First-principles data

* Nb6WC2N5 (P1), neutral Nb vacancy (site 5 of 6), 28-atom cell, from the pure elements: DFT (PBEsol) E_f 5.28 eV
* tetragonal HgMgTe2 (I-42d): hybrid DFT (HSE06) computed Eg^dir 1.571 eV, hole effective mass (harmonic mean over directions) 0.267 m0
* Zn3S2Se (P31m), (10-10) surface, 17.3 Å film: r2SCAN+SOC ionization potential 6.13 eV
* monoclinic C4Ta3Zr (C2/m), W-for-Ta substitution (W_{Ta}) (site 1 of 2), with 16.7% tungsten: DFT (r2SCAN) average DOS within approximately ±0.4 eV of the Fermi level 0.308 states/eV per atom
* Hf3Si, (100)-cut slab, roughly 11 Å in thickness, outermost Hf sites occupied by Ti: DFT (PBEsol) average DOS within approximately ±0.2 eV of the Fermi level 0.955 states/eV per atom, spin polarisation near the Fermi level 4.64 %, largest atomic spin magnetic moment 0.543 Bohr magnetons
* trigonal Pt3SeTe5 (P31m), neutral Te monovacancy (V_{Te}) (site 2 of 2), 27-atom simulation cell: DFT (r2SCAN) average DOS within approximately ±0.4 eV of the Fermi level 0.368 states/eV per atom
* AlClO, neutral O monovacancy (V_{O}) in a sheet, 24-atom simulation cell: HLE17 CBM depth below vacuum 5.31 eV
* (110) tetragonal Ru2Y3Zn surface (P4/mmm), 7.2 Å slab: hybrid DFT (HSE06) computed E_gap 0.00 eV
* CoRh3Ni4Cu6 (Pm): PET-OMat-S (machine-learned potential) bulk modulus B0 168 GPa
* hexagonal In2SSe (P6_3mc), nanosheet, 1 monolayer: PBEsol+D3(BJ) (remark: doubtful: it includes the strain energy of another functional's geometry) E_form -0.41 eV per atom
* Ag8Ga (I4/mmm), (100) surface, 8.5 Å film: DFT (r2SCAN) E_surf 1.05 J/m^2
* orthorhombic Co6Ga5Ge (Cmmm), neutral Co monovacancy (V_{Co}) (next to 6 Co, 7 Ga and 1 Ge), 36-atom cell, chemical potentials of the pure elements: r2SCAN+rVV10 (remark: doubtful: it includes the strain energy of another functional's geometry) E_f 0.22 eV